Computed values

| formula | space group | functional | remark | Pugh ratio (K/G) | longitudinal wave velocity [km s⁻¹] | transverse elastic wave velocity v_t [km s⁻¹] | mean sound velocity v_m [km s⁻¹] | θ_Debye [K] | lower limit of lattice thermal conductivity [W m-1 K-1] |
|---|---|---|---|---|---|---|---|---|---|
| Zr2AuGa2 | P4/mbm | r²SCAN | metallic, and in good metals electrons carry most of the heat | 1.57 | 5.16 | 3.03 | 3.36 | 379 | 0.90 |